1. tetragonal Pt7MnGe2 (space group I4/mmm): r2SCAN meta-GGA mean density of states in a window of roughly ±0.2 eV centred on EF 0.462 states/eV per atom, spin polarization near the Fermi level -4.86 %, largest on-site spin moment 4.236 Bohr magnetons
2. hexagonal In3RuY3Ge2 (space group P-62m), (10-10) surface plane, 6.3 Å thick: r2SCAN meta-GGA mean density of states in a window of roughly ±0.2 eV centred on EF 0.548 states/eV per atom